gas-phase dissociative ionization e⁻ + TiPh(OMe)3 → TiPh(OMe)2 + OCH3⁺ (rearranged) + 2 e⁻ | r2SCAN-D4//ωB97X-D3(BJ) (remark: not checked against measurements) | minimum energy thermochemically required for the reaction at 0 K 11.79 eV
the transition state of the gas-phase protolysis MoBr4 + CH3OH → Mo(CH3O)Br3 + HBr, triplet path | ωB97X-D3(BJ) | d(H–Br) of the forming bond 1.57 Å | Mayer's bond order for the nascent hydrogen-bromine bond 0.68
tungsten(IV) selenide (WSe$_{2}$), primary W recoil, 2H polytype, coordinated by 6 Se, 150-atom supercell, T = 0 K, r2SCAN+rVV10 lattice parameters, recoil direction about 3° from [0001] and 48° from the direction to a bonded neighbor, impact parameter 0.2 Å with the Se atom 4.9 Å ahead, single trajectory at a recoil energy of 17.2 eV | RPBE on r2SCAN geometries (remark: not checked against measurements) | excess potential energy ΔE$_{pot}$ over the pristine lattice at the trajectory's highest-energy snapshot 14.01 eV
adsorbate-free Nb(110) surface, ordered monolayer of the carboxylic acid C5H10O2 (R-COOH → RCOO* + ½ H2, R = butyl), Γ = 5.21 molecules nm⁻², 2/cell | optB88-vdW on rev-vdW-DF2 geometries (remark: not checked against measurements; a carboxylate has bent over, and binds through its carbon too) | per-molecule reaction energy ΔE$_{r}$ (from the uncoated surface and gaseous reactant, ΔE$_{r}$ < 0 favorable) -3.43 eV
amorphous In-Ga-Zn oxide (In:Ga:Zn = 1:4:1), O atom (of a hydroxyl; neighbours Ga at 1.96 Å (which has 6 O), Zn at 2.01 Å (4 O), Ga at 2.13 Å (5 O); H at 0.983 Å; 0.98 Å from the defect) at interstitial H (charge -1; as a hydroxyl; nearest metals Zn at 2.4 Å, Ga at 2.4 Å, Ga at 2.4 Å, Ga at 2.5 Å and Ga at 2.7 Å) | HSE06 on r2SCAN geometries (remark: such values missed their lab check; a learned potential made the glass; metals trap two of the electrons, and in HSE06 such forms are almost never as stable as charge +1; includes a lasting rearrangement of the glass) | ¹⁷O quadrupole coupling C_Q (eQV_zz/h) -4.54 MHz | quadrupolar asymmetry parameter η$_{Q}$ 0.05
amorphous Ga-Zn oxide (Ga:Zn = 1:5), O atom (bonded to 1 Ga and 3 Zn; 3.04 Å from the defect) at an O vacancy (charge +2; the missing O was bonded to 4 Zn; nearest metals Zn at 1.9 Å, Zn at 2.0 Å, Zn at 2.3 Å, Zn at 2.4 Å and Ga at 2.9 Å) | r2SCAN (remark: not checked against measurements; a learned potential made the glass; without the cell's charged background, about 0.2 eV higher per unit of positive charge; with the core hole its sign may differ) | O 1s XPS binding energy shift (initial-state approximation) referenced to the mean of all O sites in the defect-free film -0.20 eV | O 1s BE shift (initial state only, same atom, defective minus pristine) 0.17 eV
gaseous Bi(NMe2)3, name: tris(dimethylamido)bismuth | G0W0@ωB97X-D3(BJ)//ωB97X-D3(BJ) (remark: not checked against measurements) | BE of occupied level 14 (levels counted from the highest, degeneracies grouped) 15.5 eV | BE of occupied level 15 (levels counted from the highest, degeneracies grouped) 15.5 eV | BE of occupied level 16 (levels counted from the highest, degeneracies grouped) 17.9 eV | BE of occupied level 17 (levels counted from the highest, degeneracies grouped) 19.6 eV | BE of occupied level 18 (levels counted from the highest, degeneracies grouped) 20.6 eV | BE of occupied level 19 (levels counted from the highest, degeneracies grouped) 22.5 eV
Ga$_{2}$O$_{3}$ (amorphous), O atom (bonded to 3 Ga; 2.86 Å from the defect) at an O vacancy holding one H (charge -1; as H on metal; the missing O was bonded to 3 Ga; nearest metals Ga at 1.4 Å, Ga at 1.5 Å, Ga at 2.6 Å, Ga at 2.8 Å and Ga at 3.4 Å) | r2SCAN (remark: not checked against measurements; a learned potential made the glass; the structure isn't a minimum in HSE06; metals trap two of the electrons; without the cell's charged background, about 0.2 eV higher per unit of positive charge; with the core hole its sign may differ) | O 1s XPS binding energy shift (initial-state approximation) referenced to the mean of all O sites in the defect-free film -0.40 eV | O 1s BE shift (initial state only, same atom, defective minus pristine) -0.61 eV
gas-phase abstraction Ru(C2H5)Cp(CO)2 + Br → Ru(CH3CH)Cp(CO)2 + HBr | collision-limit rate theory on ωB97M-V//ωB97X-D3(BJ) (remark: not checked against measurements; no saddle was found, and the real rate may be far lower) | decadic logarithm of an upper limit on the reaction rate constant in cm³ per molecule per second at 100 °C in the high-pressure limit -14.0 | decadic logarithm of an upper limit on the reaction rate constant in cm³ per molecule per second at 200 °C in the high-pressure limit -12.6 | decadic logarithm of an upper limit on the reaction rate constant in cm³ per molecule per second at 300 °C in the high-pressure limit -11.7 | decadic logarithm of an upper limit on the reaction rate constant in cm³ per molecule per second at 400 °C in the high-pressure limit -11.0
niobium(III) nitride (NbN) [P-6m2, no. 187], Ge diffusing interstitially | r2SCAN (remark: not checked against measurements) | migration energy in the (001) plane 2.67 eV | upper-bound activation energy for migration in three dimensions 3.67 eV | formation energy of the highest transition state for Ge migration, referenced to bulk Ge 12.33 eV | relative energy of the true interstitial configuration, referenced to the most stable configuration with the atom on a host site 1.78 eV | direct interstitial hopping barrier (no intermediate substitutional configuration) 1.77 eV
gaseous RuCpMe(CO), name: carbonyl(cyclopentadienyl)(methyl)ruthenium | G0W0@ωB97X-D3(BJ)//ωB97X-D3(BJ) (remark: not checked against measurements) | BE of occupied level 1 (levels counted from the highest, degeneracies grouped) 7.8 eV | BE of occupied level 2 (levels counted from the highest, degeneracies grouped) 7.9 eV | BE of occupied level 3 (levels counted from the highest, degeneracies grouped) 8.3 eV | BE of occupied level 4 (levels counted from the highest, degeneracies grouped) 9.3 eV | BE of occupied level 5 (levels counted from the highest, degeneracies grouped) 10.2 eV | BE of occupied level 6 (levels counted from the highest, degeneracies grouped) 10.6 eV
substitutional zirconium (Zr_Al) near the interface in an amorphous ZrO$_{2}$-on-Al$_{2}$O$_{3}$ stack, both layers amorphous, 2.0 Å into the amorphous Al2O3 from interface 1, at a site bonded to 5 O, Fermi level at the VBM of amorphous ZrO2, against hcp Zr and fcc Al | HSE06 (remark: one site in one model; a hybrid's energy for a metal is a doubtful reference; not checked against measurements) | E^f (q = +1) -4.26 eV
non-crystalline In-Zn oxide of metal composition In:Zn = 1:2, O atom (bonded to 1 In and 3 Zn at 1.94 to 2.36 Å), undefected host, quenched structure no. 5 | r2SCAN (remark: such values missed their lab check; a learned potential made the glass) | ¹⁷O quadrupole coupling C_Q (eQV_zz/h) 1.67 MHz | quadrupolar asymmetry parameter η$_{Q}$ 0.70
wurtzite GaN [P63mc], Pd on Ga's site, charge +1, spin 1, about C3v symmetry, nucleus: N with 1 Pd at 1.97 Å and 3 Ga at 2.00 Å, 1.97 Å from the atom with the most spin | DD-PBE0 on HSE06 geometries | a$_{iso}$(¹⁴N) 1.18 MHz | ¹⁴N anisotropic hyperfine constant b (A∥ = a + 2b) -1.72 MHz | ¹⁴N nuclear quadrupole coupling constant 4.19 MHz | net spin within the atom's Voronoi cell 0.016 electrons
amorphous In-Ga-Zn oxide (In:Ga:Zn = 2:1:3), O atom (bonded to 2 In and 1 Ga; to 2 In, 1 Ga and 1 Zn without the defect; 1.62 Å from the defect) at interstitial H (charge -1; as a hydroxyl; nearest metals Zn at 2.1 Å, Zn at 2.3 Å, Zn at 2.4 Å, In at 2.5 Å and In at 2.7 Å) | r2SCAN (remark: not checked against measurements; a learned potential made the glass; the structure isn't a minimum in HSE06; metals trap two of the electrons, and in HSE06 such forms are almost never as stable as charge +1; includes a lasting rearrangement of the glass; without the cell's charged background, about 0.2 eV higher per unit of positive charge; with the core hole its sign may differ) | O 1s XPS binding energy shift (initial-state approximation) referenced to the mean of all O sites in the defect-free film -0.27 eV | O 1s BE shift (initial state only, same atom, defective minus pristine) -0.09 eV
GaAs(110) slab, initially bare, with H surface coverage of 3.0 atoms per square nanometre, 1.35 nm^2 surface supercell | r2SCAN+rVV10 | average Bader charge, before surface modification, on surface Ga atoms that receive 1 added H 0.68 e | ⟨q$_{Bader}$⟩ after modification, surface Ga coordinated by 1 added H 0.88 e | starting mean length of the surviving Ga–As back bonds at surface Ga to which 1 added H will be bonded 2.416 Å | final mean length of surviving Ga–As back bonds at surface Ga coordinated by 1 added H 2.467 Å